Q: What does RPBE//r2SCAN+rVV10 give for the reaction Ga(HCOO)* + F* + HCOOH(g) → Ga(HCOO)2* + HF(g) at the added Ga atom (originally bonded to 6 F) on GaF3(01-12) carrying one additional GaF3 formula unit (lateral cell area of 2.01 nm²) (remark: not checked against measurements; a state may be metastable)?
A: The reaction energy of the ligand's uptake is -0.12 eV.

Q: What does RPBE//r2SCAN+rVV10 give for the reaction Al(CF3COO)* + F* + CF3COOH(g) → Al(CF3COO)2* + HF(g) at a top Al atom (originally bonded to 3 O and 3 F) on fluorinated α-Al2O3(0001), with 15.3 F per nm² (1.37 nm² cell) (remark: not checked against measurements; a state may be metastable)?
A: The reaction energy of the ligand's uptake is 1.79 eV.

Task: estimate the RPBE//r2SCAN+rVV10 result for the reaction Hf(SCH3)* + F* + CH3SH(g) → Hf(SCH3)2* + HF(g) at a top Hf atom (originally bonded to 6 F; already out on the surface, 6.3 Å from its lattice site) on HfO2(-111) (monoclinic, fluorinated surface, 18.3 F/nm²) (restructured surface, 1.31 nm² supercell) (remark: not checked against measurements; includes a rearrangement of the surface; the surface has many rebuilt forms, and lower ones may exist; the surface is metastable, as it has a lower form).
Answer: reaction energy of the ligand's uptake 0.21 eV

Q: What does rev-vdW-DF2//r2SCAN+rVV10 give for the reaction Zr(C2H5)2* + F* + C2H6(g) → Zr(C2H5)3* + HF(g) at a top Zr atom (originally bonded to 6 F) on amorphous ZrF4 (1.39 nm² cell) (remark: not checked against measurements; one site of one small amorphous model)?
A: The reaction energy of the ligand's uptake is 2.79 eV.

Task: estimate the RPBE//r2SCAN+rVV10 result for the reaction Mn* + THF(g) → Mn(THF)* at a top Mn atom (originally bonded to 5 Cl) on (10-14) MnCl2 (lateral cell area of 1.58 nm²) (remark: not checked against measurements).
Answer: reaction energy of the ligand's uptake -0.32 eV

Task: estimate the ωB97M-V//r2SCAN+rVV10 result for the reaction Al* + F* + Hdmae(g) → Al(dmae)* + HF(g) (dmae = 2-dimethylaminoethoxide) at a top Al atom (originally bonded to 5 F) on 5-fold site of α-AlF3(01-12) (lateral cell area of 1.92 nm²) (remark: not checked against measurements).
Answer: reaction energy of the ligand's uptake -1.07 eV

Q: What does rev-vdW-DF2//r2SCAN+rVV10 give for the reaction Zr(CO)* + CO(g) → Zr(CO)2* at the added Zr atom (originally bonded to 6 F) on β-ZrF4(100) with one ZrF4 adunit (lateral cell area of 1.54 nm²) (remark: not checked against measurements)?
A: The reaction energy of the ligand's uptake is -0.26 eV.

Q: What does RPBE//r2SCAN+rVV10 give for the reaction Zn* + F* + Hhfac(g) → Zn(hfac)* + HF(g) at a top Zn atom (originally bonded to 5 F) on (101) ZnF2 (lateral cell area of 1.32 nm²) (remark: not checked against measurements)?
A: The reaction energy of the ligand's uptake is 0.48 eV.